Computed values

With PBE, we obtain for MgCl₂ (magnesium chloride) (P4₂/mnm) (+2% biaxial strain in the (001) plane, other dimensions held) a mean distance to the nearest neighbour of 2.506 Å, a shortest distance from Cl to its first shell of neighbours of 2.506 Å and a longest distance from Cl to its first shell of neighbours of 2.664 Å. With LDA, we obtain for GeSc₂TeS₃ (Imm2) (+3.6% biaxial strain in the (001) plane, other dimensions held) a mean distance to the nearest neighbour of 2.476 Å, a shortest distance from Te to its first shell of neighbours of 2.800 Å and a longest distance from Te to its first shell of neighbours of 2.876 Å. Calculations on TaSi₂C₃ (P3m1) (+3% uniaxial strain along [0001], other dimensions held) with PBEsol yield a mean distance to the nearest neighbour of 1.947 Å, a shortest distance from Si to its first shell of neighbours of 1.916 Å and a longest distance from Si to its first shell of neighbours of 1.984 Å. Calculations on a 2D slab of CoClI with PBEsol yield a mean distance to the nearest neighbour of 2.495 Å, a height between the outermost atoms of 2.817 Å, a lattice constant a of 3.646 Å and a mean distance from the Co site to its 6 nearest neighbours of 2.541 Å. Calculations on Hf₂Zr₃O₁₀ (R-3m) (+3% biaxial strain in the (11-20) plane, other dimensions held) with PBE yield a mean distance to the nearest neighbour of 2.234 Å, a shortest distance from O to its first shell of neighbours of 2.227 Å and a longest distance from O to its first shell of neighbours of 2.305 Å. With PBE+D3(BJ), we obtain for AgInSSe (P3m1) (on the lattice of AuInSSe) a mean distance to the nearest neighbour of 2.556 Å and a mean distance from the Ag site to its 3 nearest neighbours of 2.552 Å. With PBEsol, we obtain for Li₂Co₃TaO₈ (R-3m) (+2% uniaxial strain along [0001], other dimensions held) a mean distance to the nearest neighbour of 1.917 Å, a shortest distance from O to its first shell of neighbours of 1.908 Å and a longest distance from O to its first shell of neighbours of 2.044 Å. Calculations on InGaAl₃P₅ (Imm2) (+2.4% biaxial strain in the (010) plane, other dimensions held) with PBEsol yield a mean distance to the nearest neighbour of 2.418 Å, a shortest distance from In to its first shell of neighbours of 2.543 Å and a longest distance from In to its first shell of neighbours of 2.557 Å. With PBEsol, we obtain for a 2D slab of GeBi₂Te₄ (-1% uniaxial strain along a shortest lattice vector) a mean distance to the nearest neighbour of 2.993 Å, a height between the outermost atoms of 10.97 Å, a shortest distance from Te to its first shell of neighbours of 2.957 Å, a longest distance from Te to its first shell of neighbours of 3.232 Å and a transverse strain in the plane of 0.228 %. Calculations on a 2D slab of GdYBr₆ (-0.5% biaxial strain in its plane) with PBE yield a mean distance to the nearest neighbour of 2.817 Å, a height between the outermost atoms of 3.250 Å, a shortest distance from Br to its first shell of neighbours of 2.813 Å and a longest distance from Br to its first shell of neighbours of 2.845 Å. With PBE, we obtain for YScIn2N4 (I4/mmm) (+3% shear strain between [001] and [100]) a mean distance to the nearest neighbour of 2.325 Å, a shortest distance from Sc to its first shell of neighbours of 2.268 Å and a longest distance from Sc to its first shell of neighbours of 2.364 Å. With PBEsol, we obtain for Cr₃TiSi₄ (R3) (on the lattice of Cr3MnSi4) a mean distance to the nearest neighbour of 2.300 Å and a mean distance from the Ti site to its 13 nearest neighbours of 2.603 Å. With PBEsol, we obtain for SnSi₂C₃ (Cm) (on the lattice of GeSi2C3) a mean distance to the nearest neighbour of 1.762 Å and a mean distance from the Sn site to its first shell of neighbours of 2.531 Å. With r2SCAN, we obtain for Ga3AlN4 (R-3m) (on the lattice of Sc3AlN4) a mean distance to the nearest neighbour of 2.187 Å and a mean distance from the Ga site to its 6 nearest neighbours of 2.210 Å. With PBE, we obtain for YGaAl₄N₆ (Cm) (+1% biaxial strain in the (001) plane, other dimensions held) a mean distance to the nearest neighbour of 1.938 Å, a shortest distance from Y to its first shell of neighbours of 2.153 Å and a longest distance from Y to its first shell of neighbours of 2.322 Å. With PBE, we obtain for Nb2CN (Pmmm) (+2.25% uniaxial strain along [010], other dimensions held) a mean distance to the nearest neighbour of 2.214 Å, a shortest distance from C to its first shell of neighbours of 2.193 Å and a longest distance from C to its first shell of neighbours of 2.252 Å. With PBEsol, we obtain for WMoRuCo (Pmmm) (on the lattice of NbMoRuCo) a mean distance to the nearest neighbour of 2.667 Å and a mean distance from the W site to its 12 nearest neighbours of 2.704 Å. Calculations on WMoS₃Te (P3m1) (+1.6% biaxial strain in the (0001) plane, other dimensions held) with PBE+D3(BJ) yield a mean distance to the nearest neighbour of 2.474 Å, a shortest distance from S to its first shell of neighbours of 2.412 Å and a longest distance from S to its first shell of neighbours of 2.437 Å. Calculations on Ca₂AsVO₆ (I4/m) (on the lattice of Ca2SbVO6) with PBE yield a mean distance to the nearest neighbour of 2.056 Å and a mean distance from the As site to its 6 nearest neighbours of 1.938 Å. Calculations on a sheet of W2MoSe6 with PBEsol yield a mean distance to the nearest neighbour of 2.519 Å, a height between the outermost atoms of 3.347 Å, a lattice constant a of 3.268 Å, a lattice constant b of 16.98 Å and a mean distance from the Se site to its 3 nearest neighbours of 2.520 Å. Calculations on CaRh₂O₄ (Fd-3m) (+3% shear strain between [001] and [110]) with PBE yield a mean distance to the nearest neighbour of 2.096 Å, a shortest distance from O to its first shell of neighbours of 2.072 Å and a longest distance from O to its first shell of neighbours of 2.250 Å. With PBE, we obtain for Ga₂Al₂NP₃ (Pm) (+1.5% shear strain between [010] and [001]) a mean distance to the nearest neighbour of 2.165 Å, a shortest distance from Al to its first shell of neighbours of 1.951 Å and a longest distance from Al to its first shell of neighbours of 2.304 Å. With PBE, we obtain for InGaSc₂N₄ (P3m1) (on the lattice of InGaAl2N4) a mean distance to the nearest neighbour of 1.966 Å and a mean distance from the Sc site to its 4 nearest neighbours of 1.995 Å. Calculations on LaLuO₃ (lanthanum lutetium oxide) (C2/m) (+2% uniaxial strain along [100], other dimensions held) with r2SCAN yield a mean distance to the nearest neighbour of 2.275 Å, a shortest distance from La to its first shell of neighbours of 2.356 Å and a longest distance from La to its first shell of neighbours of 2.646 Å. Calculations on Ba₂BiTaO₆ (Pmm2) (on the lattice of Pb2BiTaO6) with rev-vdW-DF2 yield a mean distance to the nearest neighbour of 2.122 Å and a mean distance from the Ba site to its 6 nearest neighbours of 2.761 Å. With PBE, we obtain for Y3Pt2Ga9 (Immm) (+1% biaxial strain in the (100) plane, other dimensions held) a mean distance to the nearest neighbour of 2.712 Å, a shortest distance from Pt to its first shell of neighbours of 2.575 Å and a longest distance from Pt to its first shell of neighbours of 2.650 Å. Calculations on Al₂AsPO₈ (I-4) (+2.4% biaxial strain in the (001) plane, other dimensions held) with PBEsol yield a mean distance to the nearest neighbour of 1.636 Å, a shortest distance from P to its first shell of neighbours of 1.534 Å and a longest distance from P to its first shell of neighbours of 1.535 Å. Calculations on RbCuH₂O₂ (C2) (on the lattice of KCuH2O2) with PBEsol yield a mean distance to the nearest neighbour of 1.391 Å and a mean distance from the Rb site to its 12 nearest neighbours of 2.891 Å. Calculations on a 2D slab of WSSe with PBEsol yield a mean distance to the nearest neighbour of 2.443 Å, a height between the outermost atoms of 3.244 Å, a lattice constant a of 3.206 Å and a mean distance from the W site to its 6 nearest neighbours of 2.462 Å. Calculations on a sheet of WMoSe4 with PBEsol yield a mean distance to the nearest neighbour of 2.520 Å, a height between the outermost atoms of 3.339 Å, a lattice constant a of 3.272 Å, a lattice constant b of 5.668 Å and a mean distance from the Se site to its 3 nearest neighbours of 2.521 Å. With PBEsol, we obtain for TaNbCN (Cm) (-3.6% uniaxial strain along [010], other dimensions held) a mean distance to the nearest neighbour of 2.169 Å, a shortest distance from C to its first shell of neighbours of 2.154 Å and a longest distance from C to its first shell of neighbours of 2.222 Å. With r2SCAN, we obtain for SnHfO₄ (P-42₁m) (+3% uniaxial strain along [110], other dimensions held) a mean distance to the nearest neighbour of 2.082 Å, a shortest distance from O to its first shell of neighbours of 2.065 Å and a longest distance from O to its first shell of neighbours of 2.130 Å.